DFT results

Mg2RhIn3 (space group Pmma), neutral O interstitial, 24-atom cell / PBEsol / density of states within about 0.4 eV of the Fermi level 0.368 states/eV per atom
LuIr3B2 (space group P6/mmm), substitutional Sr on the Lu site, 1 in 6 / AM05 / density of states within about 0.4 eV of the Fermi level 0.337 states/eV per atom
ZrI2Cl (space group Amm2), substitutional S on the I site (site 2 of 3), 1 in 16 / LDA (remark: doubtful: it includes the strain energy of another functional's geometry) / substitution energy -0.5 eV
Ti3Te2 (space group I4/mmm), neutral missing Ti atom (10-fold site), 45-atom cell, Ti-rich / PET-MAD-S 1.6 (machine-learned potential) (remark: doubtful: it includes the strain energy of another functional's geometry) / defect formation energy 2.5 eV
In5NAs3Sb(11-20) surface (space group R3m), 6.3 Å film / PBEsol / electron affinity 4.4 eV
Sc4IrAl3 (space group Pmmm), neutral missing Al atom (next to 6 Al and 8 Sc), 32-atom cell / r²SCAN / mean outward shift of the defect site's first shell of neighbours -0.038 Å / largest shift of a host atom 0.158 Å
LiAgSO4 (space group I-4), substitutional Hg on the Ag site, 1 in 5 / TASK / net spin moment of the cell 0.996 μB / largest spin moment on one atom 0.511 μB
MgAg3ZnGa (space group P21/m), neutral Ga-on-Zn antisite, 36-atom cell / PBEsol / density of states within about 0.4 eV of the Fermi level 0.247 states/eV per atom